Within DFT (r2SCAN), the (0001) surface of Zn4InGaO7 (P63/mmc) (ending in half a plane of GaO over O) is found to have a tensile surface stress τ averaged over in-plane directions of 3.3 N/m.
The (001) surface of RuAl2 (I4/mmm) (ending in Al over Ru) was studied in DFT (r2SCAN), where its tensile surface stress τ averaged over in-plane directions equals 2.6 N/m.
Within DFT (r2SCAN), the (110) surface of cubic ordered W0.5Mo0.5 (Fd-3m) (WMo-terminated, with WMo beneath) is found to have a tensile surface stress τ averaged over in-plane directions of 3.9 N/m.
Within DFT (r2SCAN), the (001) surface of triclinic NiCuF5 (P-1) (terminated by a half layer of NiF, with F beneath) is found to have a tensile surface stress τ averaged over in-plane directions of 0.6 N/m.
The (100) surface of tetragonal SnHgTl2Se4 (I-42m) (terminated by 2 Se, with Tl2HgSn beneath) was studied in r2SCAN+rVV10, where its tensile surface stress τ averaged over in-plane directions equals 0.2 N/m.
The (001) surface of Ba2BiCu2S5 (C2/m) (ending in half a plane of Bi over S) was studied in DFT (r2SCAN), where its tensile surface stress τ averaged over in-plane directions equals -0.5 N/m.
The (110) surface of cubic Ir3Si7 (Im-3m) (terminated by a half layer of Si, with IrSi beneath) was studied in DFT (r2SCAN), where its tensile surface stress τ averaged over in-plane directions equals 2.3 N/m.
The (130) surface of orthorhombic CoFe5 (Cmmm) (terminated by a half layer of Fe2Co, with 3 Fe beneath) was studied in DFT (r2SCAN), where its tensile surface stress τ averaged over in-plane directions equals 2.3 N/m.
Within r2SCAN+rVV10, the (100) surface of CuAu-ordered InCuSe2 (terminated by a half layer of CuSe, with InSe beneath) is found to have a tensile surface stress τ averaged over in-plane directions of 0.4 N/m.
The (110) surface of tetragonal AlAgTe2 (I-42d) (Te-terminated, with AgAl beneath) was studied in r2SCAN+rVV10, where its tensile surface stress τ averaged over in-plane directions equals 0.7 N/m.
Within r2SCAN+rVV10, the (11-1) surface of monoclinic SrGeS3 (C2/m) (S-terminated, with S and GeS beneath) is found to have a tensile surface stress τ averaged over in-plane directions of 0.7 N/m.
Within DFT (r2SCAN), the (001) surface of tetragonal GaHg2AgS4 (I-42m) (terminated by a half layer of Hg, with 2 S beneath) is found to have a tensile surface stress τ averaged over in-plane directions of 0.1 N/m.